{"formula": "KSrCO₃F", "sg": "P6̄m2, hexagonal", "case": "(112̄0) face, 5.2 Å slab", "xc": "DFT-PBEsol", "surface energy [J/m2]": 0.45}